When a carbon dopant on an oxygen site complexed with a silicon dopant on a hafnium site (C_{O}–Si_{Hf}) in baddeleyite-type HfO2 is calculated with DFT-HSE06 (remark: C_O–Si_Hf(+6) has rearranged away from the named sites; C_O–Si_Hf(+6) may not be converged), the metastable (6+/5+) defect level above the top of the valence band is 2.69 eV and the metastable (6+/5+) defect level below the bottom of the conduction band is 3.00 eV.

We ran DFT-r2SCAN on a carbon dopant on an oxygen site complexed with a titanium dopant on a zirconium site (C_{O}–Ti_{Zr}) in monoclinic ZrO2 and found that its metastable (5+/4+) defect level above the top of the valence band is 0.77 eV, its metastable (4+/3+) defect level above the top of the valence band is 1.80 eV, its metastable (3+/2+) defect level above the top of the valence band is 1.68 eV, its metastable (2+/1+) defect level above the top of the valence band is 2.43 eV, its metastable (1+/0) defect level above the top of the valence band is 2.56 eV and its metastable (0/1−) defect level above the top of the valence band is 2.45 eV.

We ran DFT-r2SCAN on C on O's site next to C on O's site in alpha-Al2O3 in R-3c (remark: C_O–C_O(-4) may not be converged; a level of C_O–C_O may be missing) and found that its metastable (3−/4−) defect level above the top of the valence band is 5.27 eV.

We ran DFT-HSE06 on a gallium dopant on a hafnium site complexed with a silicon dopant on a hafnium site (Ga_{Hf}–Si_{Hf}) in monoclinic Hf1 O4 Zr1 in Pc (long-range-ordered alloy) and found that its metastable (1−/2−) defect level above the top of the valence band is 5.30 eV and its metastable (1−/2−) defect level below the bottom of the conduction band is 0.28 eV.